r2SCAN+rVV10 gives a sheet of WTe2 (P-6m2, No. 187) (3-layer-thick film) a computed band gap E_g of 1.13 eV. In experiments on WTe2 (1T', 6-layer polytype), the band gap is 0.06 eV (quantum spin Hall monolayer on bilayer graphene/6H-SiC, ARPES).

r2SCAN meta-GGA predicts that the (001) surface of HT-TiPtGe (Pnma) (15.0 Å film) has a density of states within about 0.2 eV of the Fermi energy of 0.480 states/eV per atom.

r2SCAN+D3(BJ) predicts that a sheet of WMoS3Se (P2/m) (1 layer) has a cleavage energy of 0.46 J/m².

vdW-DF2 predicts that Pt5AgZn6 (Cmmm, No. 65) (remark: doubtful: it includes the strain energy of another functional's geometry) has a ΔE_f of -0.28 eV/atom.